{"formula": "MgNZr3", "sg": "Pm-3m, no. 221", "case": "substitutional Hf on the Zr site, 1 in 24", "xc": "r²SCAN+SOC", "substitution energy [eV]": 0.17}
{"formula": "Co2PdSb4Ti8", "sg": "C2, no. 5", "case": "substitutional Ta on the Ti site, 1 in 16", "xc": "r²SCAN", "substitution energy [eV]": 0.66}
{"formula": "Ba7Al13", "sg": "P-3m1", "case": "Ga substituting for Al (6-fold site), 1 in 26", "xc": "optPBE-vdW", "remark": "doubtful: it includes the strain energy of another functional's geometry", "substitution energy [eV]": -0.20}
{"formula": "Ba2CaBiO6", "sg": "R-3", "case": "Na substituting for Ca, 1 in 4", "xc": "r²SCAN+SOC", "substitution energy [eV]": 5.41}
{"formula": "CuPbF6", "sg": "P-1", "case": "Au substituting for Cu, 1 in 4", "xc": "PET-OMat-S (machine-learned potential)", "substitution energy [eV]": 2.23}
{"formula": "HfNiPt2Si4", "sg": "Pm, no. 6", "case": "substitutional Au on the Pt site (9-fold site), 1 in 8", "xc": "TM", "remark": "doubtful: it includes the strain energy of another functional's geometry", "substitution energy [eV]": 1.51}
{"formula": "CoGeMn2", "sg": "F-43m, no. 216", "case": "substitutional Nb on the Ge site, 1 in 8", "xc": "r²SCAN+rVV10", "substitution energy [eV]": 0.45}
{"formula": "Ir2Mg3Si2Zn", "sg": "P3m1, no. 156", "case": "substitutional Cu on the Mg site (next to 4 Ir, 4 Mg and 3 Si), 1 in 12", "xc": "optB88-vdW", "remark": "doubtful: it includes the strain energy of another functional's geometry", "substitution energy [eV]": 0.69}
{"formula": "Ga3AlSb4", "sg": "C2221", "case": "Pb substituting for Al, 1 in 4", "xc": "r²SCAN+rVV10+SOC", "remark": "doubtful: it includes the strain energy of another functional's geometry", "substitution energy [eV]": 1.52}
{"formula": "Ti3WGe4Si4", "sg": "P2", "case": "Ta substituting for Ti (next to 6 Ge, 4 Si, 2 Ti and 2 W), 1 in 6", "xc": "LDA", "remark": "doubtful: it includes the strain energy of another functional's geometry", "substitution energy [eV]": 0.78}
{"formula": "AgAlZr2", "sg": "P4/mmm, no. 123", "case": "substitutional Tl on the Al site, 1 in 8", "xc": "vdW-DF3-opt1", "remark": "doubtful: it includes the strain energy of another functional's geometry", "substitution energy [eV]": 0.92}
{"formula": "1:2 ordered perovskite barium calcium tantalate", "case": "substitutional Nb on the Ta site, 1 in 6", "xc": "r²SCAN", "substitution energy [eV]": 0.72}
{"formula": "BaSrHfZrO6", "sg": "P21", "case": "Sc substituting for Ba, 1 in 4", "xc": "MACE-MPA-0 (machine-learned potential)", "substitution energy [eV]": 0.38}
{"formula": "Ge4Pt3RuSr2", "sg": "P-4m2, no. 115", "case": "substitutional Ni on the Pt site (4-fold site), 1 in 9", "xc": "r²SCAN+rVV10", "remark": "doubtful: it includes the strain energy of another functional's geometry", "substitution energy [eV]": 1.14}
{"formula": "Ru2Ni", "sg": "Cmcm", "case": "Au substituting for Ni, 1 in 12", "xc": "GGA-PBEsol", "substitution energy [eV]": 1.30}
{"formula": "alpha-dilithium oxide", "case": "substitutional Re on the Li site, 1 in 32", "xc": "MACE-MPA-0+D3(BJ) (machine-learned potential)", "substitution energy [eV]": 7.24}